Q: What does rev-vdW-DF2 with HSE06 band edges give for the point defect Ir_Ge in triclinic Ge4 S3 Se1 (P-1, #2) (ordered alloy, Wyckoff site 2i with 2 S and 1 Se neighbors at an average distance of 2.48 Å, chemical potentials of the pure elements) (remark: not checked against measurements)?
A: The formation energy ΔEf with the Fermi level at the center of the bandgap is 1.31 eV and the preferred defect charge q with the electron chemical potential at mid-gap is -1 e.

Q: What does rev-vdW-DF2 with HSE06 band edges give for the point defect Y_Pb in B1 PbS (chemical potentials referenced to the elemental phases) (remark: not checked against measurements)?
A: The formation energy ΔEf with the Fermi level at the center of the bandgap is -3.92 eV and the preferred defect charge q with the electron chemical potential at mid-gap is 1 e.

Task: estimate the rev-vdW-DF2 with HSE06 band edges result for Ti on Ga's site in GaAlSb2 (P-4m2) (an ordered alloy, with the pure elements as reservoirs) (remark: not checked against measurements).
Answer: formation energy ΔEf with the Fermi level at the center of the bandgap 1.12 eV and preferred defect charge q with the electron chemical potential at mid-gap 0.00 e

Task: estimate the r²SCAN with HSE06 band edges result for the point defect K_Mg in cubic Mg1 Se8 Zn7 (F-43m, #216) (ordered compound, μi set to the pure elements) (remark: not converged with the cell's size; not checked against measurements).
Answer: formation energy ΔEf with the Fermi level at the center of the bandgap 2.77 eV and preferred defect charge q with the electron chemical potential at mid-gap -1 e

Q: What does hybrid DFT (HSE06) give for the point defect Co_i in C-type Sc2O3 (chemical potentials referenced to the elemental phases) (remark: a lower state may be missing; a hybrid suits this metal reservoir poorly; not checked against measurements)?
A: The formation energy ΔEf with the Fermi level at the center of the bandgap is 1.60 eV, the preferred defect charge q with the electron chemical potential at mid-gap is 1 e, the formation energy in the +3 charge state with the Fermi level at the valence band maximum is -5.17 eV, the formation energy in the +2 charge state with the Fermi level at the valence band maximum is -4.00 eV, the formation energy in the +1 charge state with the Fermi level at the valence band maximum is -1.26 eV and the formation energy in the -1 charge state with the Fermi level at the valence band maximum is 9.69 eV.

Q: What does r²SCAN with HSE06 band edges give for the point defect Ni_i in luzonite-type Ga3AlAs4 (ordered compound, μi set to the pure elements) (remark: a lower state may be missing; not checked against measurements)?
A: The formation energy ΔEf with the Fermi level at the center of the bandgap is 1.55 eV and the preferred defect charge q with the electron chemical potential at mid-gap is 0.00 e.

Task: estimate the r²SCAN with HSE06 band edges result for the point defect Nb_Al in monoclinic Al7 N8 Sc1 (Cm, #8) (ordered-alloy cell, site 2a, N coordination number 4, mean distance to these N atoms 1.91 Å, with elemental reference states as the atomic chemical potentials) (remark: not checked against measurements).
Answer: formation energy ΔEf with the Fermi level at the center of the bandgap 2.38 eV and preferred defect charge q with the electron chemical potential at mid-gap 2 e

Task: estimate the rev-vdW-DF2 with HSE06 band edges result for the point defect Br_P in Ga1 P1 (chemical potentials referenced to the elemental phases) (remark: not checked against measurements).
Answer: formation energy ΔEf with the Fermi level at the center of the bandgap 1.85 eV and preferred defect charge q with the electron chemical potential at mid-gap 2 e